With HSE06 hybrid DFT, we obtain for ZrNi2Si2 (I4/mmm) (remark: without LO-TO splitting) a highest-frequency Γ mode without LO–TO splitting of 494 cm^-1. With r2SCAN meta-GGA, we obtain for Ga2N (No. 166) (remark: without LO-TO splitting) a highest-frequency Γ mode without LO–TO splitting of 373 cm^-1. With HSEsol, we obtain for MgY2HfO6 (No. 148) (lattice fixed to that of MgLa2HfO6) (remark: without LO-TO splitting) a highest-frequency Γ mode without LO–TO splitting of 676 cm^-1. Calculations on Cs4RbCuO2Te (No. 123) with r2SCAN meta-GGA (remark: without LO-TO splitting) yield a highest-frequency Γ mode without LO–TO splitting of 609 cm^-1.